formula, symmetry, functional, remark, ΔEf [eV atom⁻¹]
ZrRuCoGa, F-43m, optPBE-vdW, -, -0.51
RaMn2Bi2, "I4/mmm, no. 139", PBEsol, not the ground state, -0.01
La2In2SeS5, "Cm, no. 8", optB88-vdW, doubtful: it includes the strain energy of another functional's geometry, -1.42
ordered Mg0.5Hg0.5Se, "P-4m2, no. 115", TM, -, -0.67
Al5N3PBi, R3m, r2SCAN, -, -0.82
Zr4Ga3Al, Pmm2, r2SCAN+SOC, -, -0.67
RuIrCo, "P3m1, no. 156", PBEsol, -, 0.03
Co3Pt5, "P4/mmm, no. 123", SCAN+rVV10, -, -0.23
CdHg5S5Se, P3m1, PET-OMAD-S (machine-learned potential), -, -0.26
Mg3Zn4STe6, "R3m, no. 160", MACE-MPA-0 (machine-learned potential), -, -0.71
Zr2SnP, P63/mmc, r2SCAN, -, -1.07
ScTiCu, Cmmm, r2SCAN, doubtful, -0.03
Cd2Be4Se3Te3, "P3m1, no. 156", r2SCAN, -, -0.56
AgCu4NiAl2, "Pm, no. 6", r2SCAN, -, -0.16
V3Ag, "Pm-3m, no. 221", AM05, -, 0.35
Cu2BiScSe4, I-42m, MACE-MPA-0 (machine-learned potential), -, -0.56
CaLaCu2Pb2, P-3m1, r2SCAN, -, -0.45
BaCa2Cu2Al2, "R-3m, no. 166", MACE-MPA-0 (machine-learned potential), doubtful: it relaxed to a cell whose proportions differ from the given one's by over 8%, -0.12
Cr3Fe5, "Cmmm, no. 65", PBEsol, doubtful, 0.06
VW3Se8, Pmm2, optPBE-vdW, -, -0.56
CaY2Au2AgIn3, "Ima2, no. 46", LDA, doubtful: it includes the strain energy of another functional's geometry, -0.70
In2Si5, "R-3m, no. 166", rMS-RPBEl, doubtful: it includes the strain energy of another functional's geometry, 0.45
WRu3FeSi5, "P4mm, no. 99", r2SCAN, -, -0.36
Sc5In3, "Cmmm, no. 65", LDA, doubtful: it includes the strain energy of another functional's geometry, -0.42
SrAgAuSiTe3Se, "P1, no. 1", r2SCAN, -, -0.63
Co3Ni3GeSi5, "Pmm2, no. 25", PBEsol, -, -0.48
CsVCl3, P63/mmc, MACE-MPA-0 (machine-learned potential), -, -1.65
NbMnFe, "Imma, no. 74", PET-OMat-S (machine-learned potential), -, -0.15
Ag2CdSiS2Se2, C2, HSE06, -, -0.51
MgMn2NbO6, P1, vdW-DF-cx, doubtful: it includes the strain energy of another functional's geometry, -2.42
MgVF6, "Fm-3m, no. 225", PBEsol, -, -3.12
C10H6Se2, P-1, r2SCAN+D3(BJ), -, 0.07